Calculated properties

Q: What does DFT-r2SCAN give for a S_P center (next to 1 B) in GaAlBP3 [P3m1] (site fraction 1/27)?
A: The a-axis length is 3.637 Å, the length of lattice vector c is 9.117 Å, the mean dopant–nearest-neighbour distance is 2.051 Å and the per-atom volume change ΔV/V0 is -0.467 %.

Task: estimate the DFT-HSE06 result for the (010) surface of AgSbS2 [P2/c] (11.4 Å film).
Answer: surface energy σ 0.12 J m-2

Task: estimate the HSE12s result for a V_Si^{0} center (9-fold site) in Co6ZrSi4 [P-6m2] (33-atom host supercell).
Answer: average DOS within approximately ±0.4 eV of the Fermi level 0.269 states/eV per atom

Q: What does PET-OMat-S (machine-learned potential) give for Sr2Cu2HfSe5 [C2/m]?
A: The lowest zone-center optical phonon frequency (negative if imaginary) is 45.28 cm⁻¹.

Task: estimate the DFT-PBEsol result for Pd3NiSb8 [R-3].
Answer: V/N 21.9 Å³ per atom

Q: What does BEEF-vdW give for a BaCaZn(110) slab [P4/nmm] (slab thickness = 5.4 Å)?
A: The workfunction is 2.73 eV.

Task: estimate the DFT-HSE06 result for KCuSe [P63/mmc].
Answer: calculated energy gap 1.30 eV

Q: What does DFT-PBEsol give for MoVSe4 [Pmma]?
A: The average DOS within approximately ±0.4 eV of the Fermi level is 0.595 states/eV per atom.

Task: estimate the DFT-PBEsol result for Pb3S2Te [C2/c].
Answer: incompressibility 51 GPa

Q: What does DFT-PBEsol give for Ge2Si7C [Imm2]?
A: The ΔEf is 0.21 eV atom⁻¹.

Q: What does vdW-DF3-opt2 give for a P_Te center in Hf6FeTe2 [P31m] (site fraction 1/6)?
A: The average DOS within approximately ±0.4 eV of the Fermi level is 0.713 states/eV per atom.

Q: What does DFT-PBEsol give for a Sb_Bi center in BaInBi4 [F-43m] (x_Sb = 6.25%)?
A: The average DOS within approximately ±0.4 eV of the Fermi level is 0.509 states/eV per atom.

Task: estimate the r2SCAN+D3(BJ)-ATM result for a Ge_B center in BaScB2O6 [R-3] (site fraction 1/8).
Answer: average DOS within approximately ±0.4 eV of the Fermi level 0.404 states/eV per atom

Task: estimate the DFT-HSE06 result for a Sr2Zn3(110) slab [Cmce] (slab thickness = 7.4 Å) (remark: doubtful: it includes the strain energy of another functional's geometry).
Answer: surface energy σ 0.60 J m-2

Q: What does WC give for a V_In^{0} center (next to 2 Ag, 6 In and 3 Ni) in NiAg3In6 [P3m1] (30-atom host supercell)?
A: The average DOS within approximately ±0.4 eV of the Fermi level is 0.328 states/eV per atom.

Task: estimate the DFT-PBEsol result for a Sb_Mn center (next to 8 Mn) in Heusler-type Mn3Si (site fraction 1/24) (remark: doubtful).
Answer: substitution energy 2.29 eV